| Formula | Symmetry | Case | Theory | Remark | Result |
|---|---|---|---|---|---|
| RuCo3 | P4/mmm | on the lattice of MnCo3 | DFT (PBEsol) | - | avg. NN distance r$_{NN}$ 2.402 Å |
| Fe$_5$Ir$_4$ | I4/mmm, #139 | +2.4% shear strain between [110] and [001] | DFT (PBEsol) | not the ground state | avg. NN distance r$_{NN}$ 2.525 Å; shortest bond length from Fe to its first coordination sphere 2.495 Å; longest Fe bond length in the first coordination shell 2.637 Å |